Relaxed structures from a DFT study of Mn on Al's site at the Al core of the perfect 60° dislocation in AlAs (F-43m)

They can include metastable forms and reference structures, such as a clean host or a free molecule. Learned potentials proposed many of the starting structures, and made any amorphous part.

The defect in the dipole's cell (Al287As288Mn, net moment 4 μB), relaxed in r2SCAN:
576
Lattice="18.933 -19.7561 -0.9002 22.6942 19.7561 0.4501 0 0 16.0645" pbc="T T T"
As 23.035 -3.707 -0.026
Al 18.34 -2.871 -0.033
Al 25.345 -2.869 -0.024
As 20.889 -6.991 0.145
Al 23.198 -6.171 0.114
As 16.098 -3.742 0.067
As 30.353 -3.477 0.119
As 20.646 -16.876 0.221
Al 23.025 -16.041 0.213
As 23.197 -13.572 0.234
Al 25.559 -12.78 0.24
As 25.617 -10.287 0.21
Al 20.942 -9.455 0.214
Al 27.961 -9.457 0.241
As 27.97 -6.937 0.167
Al 16.274 -6.184 0.22
Al 30.309 -6.033 0.222
Al 16.115 -16.052 0.292
As 16.283 -13.596 0.342
Al 18.589 -12.748 0.272
As 18.635 -10.289 0.269
Al 14.076 -9.476 0.398
As 14.015 -7.05 0.402
Al 11.624 -3.004 0.431
Al 32.874 -2.868 0.417
As 11.117 -0.624 0.355
As 11.787 -10.283 0.526
Al 9.461 -6.369 0.634
As 40.428 -0.434 0.628
As 7.14 -7.053 0.743
As 33.558 -0.491 0.663
Al 35.953 0.437 0.687
As 9.449 -3.986 0.762
As 36.494 2.858 0.824
Al 5.159 -2.839 0.896
Al 34.494 7.065 0.921
Al 32.184 4.006 0.995
As 32.172 6.398 1.017
As 5.735 -0.426 1.09
Al 8.178 0.34 1.086
Al 1.186 0.447 1.065
Al 30.601 0.838 1.1
As 8.85 2.756 1.133
As 29.931 3.175 1.074
Al 29.846 10.292 1.123
Al 11.358 3.456 1.243
As 11.331 6.003 1.224
Al 27.592 7.082 1.199
As 13.675 9.443 1.232
As 27.546 9.506 1.217
Al 25.49 3.736 1.341
As 25.34 6.183 1.296
Al 13.665 6.923 1.289
As 20.685 9.444 1.328
Al 16.021 10.269 1.304
Al 22.991 10.288 1.302
As 23.046 12.747 1.336
As 16.083 12.759 1.309
Al 25.35 13.612 1.296
As 16.257 2.84 1.416
As 23.244 2.857 1.448
Al 18.568 3.681 1.444
As 18.418 6.147 1.36
Al 20.727 6.98 1.352
Al 18.443 13.565 1.353
As 18.638 16.034 1.419
As 25.53 16.065 1.38
Al 21.016 16.883 1.426
As 14.42 -0.525 1.519
As 28.484 -0.324 1.646
Al 16.667 0.389 1.618
As 21.388 -0.436 1.702
Al 23.658 0.419 1.688
As 19.53 -3.71 1.997
As 26.644 -3.644 2.021
Al 21.812 -2.876 1.953
As 24.413 -6.973 2.136
Al 19.713 -6.165 2.146
Al 14.92 -2.912 2.056
Al 28.988 -2.753 2.052
Al 19.535 -16.036 2.238
Al 22.05 -12.742 2.243
As 22.109 -10.272 2.223
Al 24.44 -9.455 2.21
As 17.431 -7.007 2.228
Al 26.742 -6.132 2.154
As 17.199 -16.905 2.284
As 19.719 -13.575 2.273
As 29.124 -10.335 2.265
Al 17.496 -9.456 2.282
As 31.483 -6.907 2.264
Al 15.191 -12.732 2.364
As 15.209 -10.294 2.392
Al 12.866 -6.258 2.428
Al 33.861 -6.147 2.417
As 12.741 -3.84 2.42
As 34.01 -3.662 2.475
Al 36.444 -2.875 2.533
Al 10.633 -9.525 2.557
As 10.605 -7.123 2.618
Mn 32.747 0.718 2.612
As 36.968 -0.442 2.696
Al 39.359 0.422 2.655
Al 6.05 -6.208 2.773
Al 8.443 -3.1 2.808
Al 35.466 3.806 2.843
As 6.129 -3.775 2.882
As 35.591 6.23 2.909
As 33.172 3.109 2.981
As 9.01 -0.728 3.111
As 2.278 -0.409 3.061
Al 4.662 0.442 3.092
As 5.232 2.871 3.117
Al 7.67 3.625 3.138
Al 28.81 3.858 3.147
Al 31.033 7.119 3.06
As 30.997 9.526 3.113
As 7.784 6.117 3.153
As 28.757 6.283 3.178
Al 10.16 6.894 3.214
Al 12.51 10.318 3.223
Al 26.412 10.325 3.233
As 12.666 2.728 3.281
As 14.888 6.123 3.317
Al 24.182 7.005 3.308
As 17.196 9.439 3.318
As 24.13 9.458 3.302
Al 19.525 10.266 3.336
As 26.439 12.761 3.289
Al 13.133 0.264 3.428
As 26.629 2.899 3.357
Al 14.996 3.636 3.387
Al 22.064 3.701 3.439
As 21.898 6.157 3.363
Al 17.22 6.96 3.356
As 19.591 12.735 3.356
Al 21.921 13.578 3.353
As 22.122 16.038 3.421
Al 24.46 16.915 3.402
As 19.782 2.857 3.471
Al 27.185 0.507 3.609
As 17.896 -0.44 3.669
As 24.928 -0.419 3.704
Al 20.168 0.41 3.667
As 23.043 -3.699 3.988
Al 18.339 -2.872 3.982
Al 25.354 -2.86 3.985
Al 23.203 -6.165 4.129
As 16.097 -3.743 4.083
As 30.354 -3.447 4.141
As 20.654 -16.875 4.235
Al 23.029 -16.039 4.227
As 23.2 -13.57 4.249
As 25.62 -10.284 4.226
Al 20.944 -9.452 4.229
As 20.893 -6.987 4.16
As 27.975 -6.929 4.184
Al 16.272 -6.185 4.236
Al 30.31 -6.005 4.241
Al 16.109 -16.053 4.299
Al 25.561 -12.778 4.255
Al 18.589 -12.747 4.288
As 18.637 -10.288 4.285
Al 27.964 -9.451 4.256
As 16.284 -13.596 4.357
Al 14.073 -9.479 4.414
As 14.013 -7.053 4.419
Al 11.624 -3.004 4.447
As 11.117 -0.624 4.372
As 11.784 -10.291 4.545
Al 32.865 -2.735 4.47
As 40.465 -0.442 4.635
Al 9.461 -6.368 4.651
Al 35.848 0.451 4.695
As 7.139 -7.049 4.759
As 9.45 -3.985 4.778
As 33.4 -0.311 4.756
As 36.488 2.858 4.816
Al 5.157 -2.84 4.913
Al 34.488 7.055 4.939
Al 32.185 3.974 5.02
As 5.729 -0.425 5.106
Al 8.173 0.341 5.103
Al 1.206 0.447 5.076
As 8.848 2.756 5.149
As 29.947 3.103 5.144
As 32.168 6.372 5.056
Al 29.844 10.297 5.138
As 11.331 6.003 5.24
Al 27.587 7.088 5.186
As 13.675 9.443 5.249
As 27.544 9.51 5.22
Al 11.358 3.455 5.259
As 25.339 6.181 5.308
Al 13.664 6.923 5.305
As 20.685 9.445 5.344
Al 16.022 10.264 5.319
Al 22.992 10.289 5.317
As 16.09 12.75 5.324
Al 25.35 13.611 5.314
As 16.259 2.84 5.431
Al 25.476 3.732 5.366
As 18.418 6.149 5.375
Al 20.728 6.981 5.368
As 23.044 12.749 5.353
Al 18.447 13.562 5.368
As 18.646 16.028 5.43
As 25.527 16.066 5.398
Al 21.022 16.88 5.439
As 14.421 -0.525 5.535
As 23.233 2.854 5.458
Al 18.57 3.682 5.458
Al 16.667 0.389 5.634
As 21.392 -0.438 5.701
As 28.313 -0.371 5.708
Al 23.665 0.417 5.665
As 19.529 -3.711 6.012
As 26.633 -3.658 6.039
Al 21.81 -2.877 5.965
Al 14.921 -2.911 6.072
Al 28.978 -2.774 6.083
Al 19.539 -16.035 6.249
As 22.109 -10.274 6.239
Al 24.439 -9.458 6.225
As 17.43 -7.008 6.243
As 24.408 -6.979 6.152
Al 19.712 -6.167 6.16
Al 26.736 -6.14 6.17
Al 30.248 0.944 6.181
As 17.205 -16.903 6.289
As 19.722 -13.575 6.287
Al 22.051 -12.743 6.258
As 29.124 -10.332 6.281
Al 17.495 -9.458 6.297
As 31.484 -6.902 6.276
Al 15.191 -12.736 6.379
As 15.208 -10.298 6.407
Al 12.866 -6.257 6.444
Al 33.865 -6.147 6.423
As 12.741 -3.839 6.436
As 34.03 -3.667 6.46
Al 36.457 -2.868 6.54
Al 10.633 -9.521 6.573
As 10.606 -7.12 6.634
As 37.006 -0.44 6.643
Al 39.38 0.423 6.641
Al 6.049 -6.209 6.79
Al 8.443 -3.101 6.824
As 6.128 -3.776 6.898
Al 32.682 0.7 6.896
Al 35.517 3.79 6.854
As 35.591 6.217 6.926
As 33.225 3.075 6.995
As 9.009 -0.728 7.127
As 2.273 -0.406 7.085
Al 4.66 0.444 7.112
As 5.232 2.873 7.134
Al 28.772 3.949 7.125
Al 31.025 7.135 7.074
As 30.996 9.539 7.13
Al 7.67 3.626 7.154
As 7.784 6.118 7.169
As 28.731 6.351 7.19
Al 10.16 6.895 7.23
Al 12.51 10.322 7.238
Al 26.416 10.314 7.25
As 12.667 2.728 7.297
As 14.889 6.122 7.333
Al 24.185 7.006 7.322
As 17.196 9.439 7.335
As 24.131 9.458 7.317
As 26.441 12.754 7.305
Al 13.133 0.263 7.444
As 26.622 2.899 7.375
Al 14.997 3.636 7.402
As 21.901 6.155 7.378
Al 17.22 6.96 7.373
Al 19.525 10.267 7.353
As 19.59 12.736 7.376
Al 21.919 13.579 7.37
As 22.118 16.04 7.441
Al 24.457 16.918 7.419
As 19.781 2.855 7.487
Al 22.063 3.697 7.457
As 17.902 -0.441 7.683
As 24.822 -0.442 7.73
Al 20.177 0.409 7.677
Al 27.046 0.472 7.654
As 23.03 -3.711 8.004
Al 18.339 -2.873 7.998
Al 25.338 -2.873 8
Al 23.196 -6.174 8.145
As 16.097 -3.743 8.099
Al 23.027 -16.04 8.244
As 25.621 -10.284 8.242
Al 20.942 -9.455 8.245
As 20.887 -6.993 8.177
As 27.977 -6.928 8.2
As 30.37 -3.437 8.16
As 20.648 -16.875 8.252
Al 16.135 -16.05 8.316
As 23.199 -13.57 8.265
Al 25.561 -12.778 8.271
Al 18.593 -12.747 8.303
As 18.636 -10.289 8.3
Al 27.965 -9.451 8.272
Al 16.272 -6.186 8.252
Al 30.316 -6.006 8.257
As 16.289 -13.595 8.372
Al 14.073 -9.48 8.429
As 14.013 -7.054 8.434
As 11.117 -0.624 8.388
Al 11.624 -3.004 8.463
Al 32.914 -2.786 8.47
As 11.784 -10.292 8.559
Al 9.46 -6.369 8.668
As 40.434 -0.431 8.66
Al 36.015 0.425 8.691
As 7.139 -7.05 8.778
As 9.449 -3.986 8.795
As 33.675 -0.417 8.775
As 36.527 2.853 8.836
Al 5.157 -2.838 8.928
Al 32.176 3.977 9.012
Al 34.489 7.055 8.95
As 5.731 -0.424 9.122
Al 8.175 0.341 9.119
Al 1.189 0.448 9.098
As 29.901 3.182 9.114
As 32.169 6.372 9.058
As 8.849 2.757 9.165
Al 27.584 7.085 9.227
As 27.543 9.508 9.249
Al 29.842 10.296 9.159
Al 11.359 3.456 9.274
As 11.332 6.004 9.255
As 25.334 6.184 9.33
Al 13.665 6.923 9.321
As 13.676 9.444 9.263
Al 16.022 10.269 9.336
Al 22.992 10.288 9.333
As 16.086 12.758 9.34
Al 25.35 13.613 9.326
As 16.259 2.838 9.447
Al 25.472 3.738 9.379
As 18.419 6.145 9.39
Al 20.728 6.979 9.383
As 20.685 9.443 9.359
As 23.046 12.748 9.367
Al 18.444 13.569 9.386
As 25.528 16.067 9.411
As 23.231 2.855 9.481
Al 18.57 3.678 9.475
As 18.639 16.039 9.451
Al 21.016 16.886 9.458
As 14.422 -0.526 9.55
Al 16.67 0.387 9.648
As 21.373 -0.442 9.731
As 28.276 -0.376 9.695
Al 23.637 0.417 9.71
Al 30.308 0.883 9.685
As 19.525 -3.714 10.029
Al 21.806 -2.881 9.983
As 26.623 -3.664 10.052
Al 14.921 -2.913 10.087
Al 28.963 -2.771 10.083
Al 24.437 -9.461 10.241
As 24.405 -6.983 10.168
Al 19.709 -6.17 10.177
Al 26.732 -6.145 10.184
As 17.207 -16.904 10.316
Al 19.541 -16.036 10.272
As 19.72 -13.576 10.305
Al 22.05 -12.744 10.275
As 22.107 -10.275 10.255
As 29.124 -10.335 10.297
Al 17.493 -9.46 10.313
As 17.427 -7.011 10.26
As 31.483 -6.907 10.293
Al 15.19 -12.739 10.392
As 15.206 -10.301 10.423
Al 33.862 -6.151 10.446
Al 12.865 -6.259 10.459
As 12.741 -3.841 10.452
As 34.018 -3.665 10.508
Al 10.632 -9.527 10.588
As 10.605 -7.125 10.65
Al 36.452 -2.873 10.569
As 36.988 -0.442 10.731
Al 39.373 0.424 10.694
Al 32.611 0.697 10.694
Al 6.048 -6.204 10.805
Al 8.443 -3.099 10.84
As 6.128 -3.772 10.914
Al 35.506 3.785 10.853
As 35.589 6.212 10.936
As 33.216 3.055 10.977
As 9.01 -0.727 11.143
As 2.274 -0.408 11.099
Al 4.66 0.443 11.126
Al 31.03 7.117 11.09
As 30.997 9.524 11.145
As 5.23 2.872 11.15
Al 7.669 3.625 11.17
Al 28.78 3.892 11.173
As 7.783 6.117 11.185
As 28.744 6.307 11.22
Al 10.16 6.893 11.246
As 12.667 2.728 11.313
As 14.889 6.121 11.348
Al 24.179 7.006 11.343
As 17.199 9.434 11.347
As 24.128 9.459 11.335
Al 12.51 10.317 11.253
Al 26.408 10.329 11.264
As 26.438 12.765 11.32
As 26.612 2.903 11.398
Al 14.997 3.635 11.418
As 21.896 6.156 11.396
Al 17.222 6.957 11.387
Al 19.527 10.266 11.368
As 19.592 12.735 11.388
Al 21.922 13.579 11.385
Al 24.46 16.916 11.435
Al 13.135 0.264 11.459
As 19.78 2.855 11.507
Al 22.061 3.7 11.478
As 22.121 16.04 11.454
As 17.895 -0.442 11.704
Al 20.167 0.409 11.704
Al 27.084 0.497 11.671
As 24.855 -0.435 11.754
As 23.031 -3.709 12.021
Al 18.338 -2.874 12.015
Al 25.339 -2.871 12.018
As 16.096 -3.745 12.116
As 20.887 -6.993 12.193
As 27.968 -6.938 12.215
Al 23.196 -6.174 12.161
As 30.335 -3.46 12.169
As 20.651 -16.875 12.272
Al 16.12 -16.053 12.333
Al 23.028 -16.041 12.262
As 23.198 -13.572 12.282
Al 25.56 -12.781 12.288
Al 18.588 -12.749 12.32
As 18.634 -10.29 12.317
As 25.618 -10.288 12.258
Al 20.941 -9.456 12.261
Al 27.961 -9.458 12.288
Al 16.271 -6.188 12.268
Al 30.304 -6.022 12.271
As 16.282 -13.597 12.389
Al 14.072 -9.483 12.445
As 11.118 -0.623 12.404
As 14.012 -7.056 12.451
Al 11.625 -3.003 12.479
Al 32.84 -2.785 12.495
As 11.784 -10.299 12.574
Al 9.461 -6.367 12.682
As 40.457 -0.441 12.683
As 33.39 -0.338 12.749
Al 35.871 0.455 12.723
As 7.139 -7.046 12.79
As 9.45 -3.984 12.81
Al 5.157 -2.839 12.946
As 36.497 2.858 12.851
Al 32.203 3.946 13.018
Al 34.491 7.047 12.965
As 5.729 -0.424 13.139
Al 8.173 0.341 13.135
Al 1.202 0.446 13.117
As 32.175 6.346 13.072
As 8.848 2.756 13.182
As 29.949 3.118 13.156
Al 27.575 7.103 13.225
Al 29.842 10.301 13.167
Al 11.358 3.454 13.29
As 11.33 6.001 13.271
As 25.334 6.183 13.346
Al 13.665 6.92 13.336
As 13.676 9.439 13.278
As 27.539 9.522 13.255
Al 16.024 10.256 13.348
As 16.095 12.74 13.348
Al 25.35 13.612 13.347
Al 25.476 3.735 13.413
As 18.418 6.148 13.409
Al 20.727 6.981 13.402
As 20.684 9.445 13.377
Al 22.991 10.29 13.351
As 23.044 12.749 13.385
Al 18.449 13.559 13.401
As 25.527 16.066 13.43
As 16.258 2.84 13.465
As 23.232 2.856 13.499
Al 18.569 3.681 13.493
As 18.648 16.027 13.467
Al 21.023 16.879 13.475
As 14.421 -0.525 13.568
As 21.383 -0.439 13.748
As 28.287 -0.391 13.726
Al 16.668 0.389 13.668
Al 23.65 0.42 13.726
As 19.527 -3.713 14.045
Al 21.808 -2.879 14.001
As 26.622 -3.665 14.071
Al 14.921 -2.911 14.104
Al 28.967 -2.795 14.115
As 24.404 -6.983 14.184
Al 19.71 -6.168 14.194
Al 26.731 -6.148 14.201
Al 30.159 0.979 14.219
As 17.193 -16.904 14.332
Al 19.533 -16.037 14.286
As 19.717 -13.577 14.321
Al 22.048 -12.745 14.291
As 22.105 -10.276 14.272
As 29.122 -10.338 14.313
Al 17.493 -9.46 14.33
Al 24.436 -9.462 14.257
As 17.428 -7.01 14.276
As 31.482 -6.916 14.304
Al 15.189 -12.739 14.412
As 15.206 -10.3 14.44
Al 33.865 -6.17 14.444
Al 12.867 -6.256 14.475
As 12.742 -3.839 14.468
As 34.026 -3.692 14.478
Al 10.635 -9.52 14.602
Al 36.451 -2.88 14.576
As 10.606 -7.12 14.664
As 36.959 -0.441 14.703
Al 39.358 0.424 14.686
Al 6.05 -6.209 14.823
As 6.129 -3.776 14.93
Al 8.444 -3.101 14.856
Al 32.684 0.723 14.877
Al 35.52 3.787 14.887
As 33.217 3.084 15.027
As 35.587 6.214 14.958
As 2.275 -0.408 15.12
Al 4.661 0.443 15.146
Al 31.032 7.134 15.092
As 9.01 -0.728 15.158
As 5.231 2.871 15.168
Al 7.67 3.624 15.188
Al 28.792 3.965 15.168
As 7.783 6.116 15.202
As 28.735 6.363 15.216
As 30.999 9.538 15.152
As 12.666 2.728 15.329
Al 10.159 6.891 15.262
Al 12.509 10.311 15.268
Al 26.414 10.318 15.287
As 26.441 12.756 15.339
As 26.648 2.891 15.407
Al 14.995 3.636 15.435
As 14.888 6.122 15.365
As 21.9 6.156 15.413
Al 17.219 6.96 15.406
Al 24.183 7.009 15.359
As 17.196 9.438 15.368
As 24.13 9.46 15.351
Al 19.525 10.266 15.386
As 19.591 12.734 15.408
Al 21.92 13.578 15.404
Al 13.133 0.264 15.476
As 19.782 2.857 15.523
Al 22.063 3.699 15.496
As 22.121 16.038 15.475
Al 24.459 16.916 15.453
As 17.901 -0.439 15.72
Al 20.174 0.411 15.721
Al 27.093 0.46 15.726
As 24.853 -0.435 15.778
